First-principles data

- LaNiBC in P4/nmm, (001) surface, no spin: r2SCAN meta-GGA electron work function 2.00 eV
- HfZr2 in P-6m2, (11-22) surface: r2SCAN meta-GGA electron work function 3.69 eV
- hexagonal close-packed Tc, (0001) surface: DFT (PBE) electron work function 4.66 eV; vs observed: Tc (P63/mmc): work function 4.58 eV (polycrystal)
- Ac2MgNi2 in P4/mbm, (310) surface, spin-paired calculation: r2SCAN meta-GGA electron work function 2.96 eV
- CeIr in Cmcm, (111) surface: r2SCAN+rVV10 electron work function 3.38 eV
- PrFeSi3 in I4mm, (110) surface: r2SCAN meta-GGA electron work function 4.07 eV
- AcPt2Si2 in P4/nmm, (100) surface: r2SCAN meta-GGA electron work function 3.78 eV
- MgCuSn in F-43m, (110) surface: r2SCAN meta-GGA electron work function 4.29 eV
- Mn2B in I4/mcm, (101) surface: DFT (PBE) electron work function 4.05 eV
- ZrS in P4/nmm, (001) surface: DFT (PBE) electron work function 3.37 eV
- ZrGa2 in Cmcm, (010) surface: r2SCAN meta-GGA electron work function 3.92 eV
- CeIr3 in Pm-3m, (221) surface: DFT (PBE) electron work function 3.95 eV